DFT results

MgYZn$_{4}$ (space group Immm, no. 71) by HISS → calculated E$_{gap}$ 0.00 eV
HfRu$_{2}$Ti (space group P4/mmm, no. 123) by DFT-PBEsol → mean density of states in a window of roughly ±0.2 eV centred on E$_{F}$ 0.247 states/eV per atom, direction-averaged Drude plasma frequency 4.665 eV, Drude ħω_p (ab-plane component) 4.646 eV, ħω_p,c 4.701 eV, bulk resistivity × MFP, directional mean 16.55 10⁻¹⁶ Ω m², ρ$_{0λ}$ within the basal plane 16.68 10⁻¹⁶ Ω m²